DFT results

DFT-PBE gives Gd3ZnAl [P42nm, tetragonal] a largest atomic moment of 7.38 μB, a magnetisation of 2.09 T, a size of the spin polarisation at Fermi level of 10 % and a lead of parallel spins over the best other order of 23 meV per magnetic atom.
DFT-r2SCAN predicts that Ca3GdSb3 [P213] has a largest atomic moment of 7.08 μB, a magnetisation of 0.00 T and a lead of parallel spins over the best other order of -2 meV per magnetic atom.